Computed values

r2SCAN gives WMo3 (Fm-3m) a calculated density of 12.47 g/cm³, a formation energy with respect to competing phases of 1 meV/atom, a cohesive energy of 6.21 eV/atom and an electronic DOS g(E_F) of 0.53 per eV per atom.
r²SCAN+rVV10 gives the (100) surface of NaAlTe2 (Ibam) a surface energy per unit area of 0.2 J m-2.
r²SCAN+rVV10 gives Be3SiAs2Te2 (Pmma) a calculated density of 4.64 g/cm³, a formation energy with respect to competing phases of 49 meV/atom and a cohesive energy of 3.78 eV/atom.
r²SCAN+U gives ZrWO4 (I41/amd) an atomic volume of 11 Å³/atom.
r²SCAN+rVV10 predicts that (PH₄)Cl·3HF (P1) has a modulus of rigidity of 6 GPa and a Young's modulus E of 15 GPa.
PBEsol predicts that RbSrAsO₃ (P2₁3) has a bulk modulus K of 32 GPa.
r2SCAN gives CaSc₃O₄(0001) surface (R3̄m) a surface energy per unit area of 0.9 J m-2.
r2SCAN gives SnNb₂O₆ (Pmm2) an E_form of -2.5 eV/atom.
r²SCANh predicts that Ni₇O₈ (Fm3̄m) has a largest local moment of 1.66 μB, a saturation magnetisation μ_0M_s of 0.00 T and an energy change from FM to the most stable non-FM ordering of -117 meV per magnetic atom.
r2SCAN gives Sc₂O₂Se (P3̄m1) a clamped-ion permittivity ε_∞ computed with the r2SCAN functional of 6.49.
r²SCAN+U predicts that Cs₅Tl₃Ni₈Cr₁₂O₄₈ (P1) has a bulk modulus K of 57 GPa.
r²SCAN+rVV10 gives the (100) facet of Tb₂MnO₄(PO₄) (I4̄m2) a surface energy per unit area of 0.8 J m-2.
the Bethe-Salpeter equation (on r²SCAN's bands) predicts that Cs₆PdTa₄Cl₄F₂₄ (P1̄) has a Bethe-Salpeter binding energy E_b of the first singlet exciton of 2.951 eV and an exciton singlet–triplet splitting of 570.8 meV.
HSE06 with spin-orbit coupling gives RuO₄ (C2/c) a valley splitting at the valence band maximum (HSE06) of 0.000 meV, a Rashba contribution to the spin texture at the conduction band edge (HSE06) of 0.00 % and a Rashba character of the spin texture around the valence band maximum in HSE06 of 0.00 %.
a fit to the RPA's screening (on r²SCAN's bands) gives Bi₃As₅O₁₂ (P1) a screening parameter of 1.31 Å⁻¹.
r2SCAN gives the (20-21) surface of RhSn (P-62m) an electron work function of 4.6 eV.
r²SCAN, from the optical spectrum predicts that YWC₂ (Pnma) has a free-carrier plasma frequency ω_p of 3.23 eV.
r2SCAN predicts that Nb₆IrSi (P4̄m2) has a magnetization M of 0.0 μ_B/atom.
r²SCAN+U gives YNi₂ScO₇ (Imma) a magnetization M of 0.0 μ_B/atom.
r2SCAN predicts that Mg3Cu8Sn (R3m) has a magnetization M of 0.0 μ_B/atom.
r²SCAN+U predicts that SrV₂O₄ (P2₁/c) has a modulus of rigidity of 96 GPa and a Young's modulus E of 244 GPa.
r2SCAN predicts that In₂Ga₃O₇ (C2/m) has a magnetization M of 0.0 μ_B/atom.
PBEsol gives Sn₃AsTe₂(011̄1) surface (P3̄m1) an electron work function of 4.5 eV.
r2SCAN predicts that CdMn5Al4As4Se6 (R3m) has an atomic volume of 24 Å³/atom.
r2SCAN gives Be6SiO8 (Pmn21) a modulus of rigidity of 130 GPa and a Young's modulus E of 314 GPa.
optB86b-vdW predicts that Ti₃Nb₃W₂O₁₆ (C2) has a calculated density of 6.45 g/cm³, a formation energy with respect to competing phases of 69 meV/atom and an electronic DOS g(E_F) of 0.28 per eV per atom.
PBE0 predicts that LuZn2Hf2F15 (C222) has an atomic volume of 18 Å³/atom.
r2SCAN predicts that Ca₂Ni₁₅Sb₂ (R3̄m) has an E_form of 0.0 eV/atom.
r2SCAN predicts that PtSn4 (Ccce) has a calculated density of 9.29 g/cm³, a formation energy with respect to competing phases of 43 meV/atom, a cohesive energy of 3.96 eV/atom and an electronic DOS g(E_F) of 0.29 per eV per atom.
r²SCAN+rVV10 gives 2H-GaSb(101̄0) surface an IP of 4.6 eV. Experiment gives GaSb (F-43m) an ionisation energy of 4.76 eV.
r²SCAN, quasi-harmonic to first order predicts that ScSbO₄ (I4̄m2) has an α_V/3 at 300 K (r2SCAN) of 2.6 10⁻⁶/K, a r2SCAN average linear TEC in the range 300–1000 K of 4.0 10⁻⁶/K, a mode-averaged Grüneisen parameter at 300 K calculated with the r²SCAN functional of 0.55 and a thermal pressure coefficient αK_T at 300 K calculated with r²SCAN of 1.24 MPa/K.
HSE06 predicts that As₂Se₃ (C2/m) (carriers: electrons) has a minimum vertical separation between the two lowest conduction bands near the CBM (HSE06, up to 5 eV) of 0.17 eV and a HSE06 limited electron DOS mass of 0.42 m_0.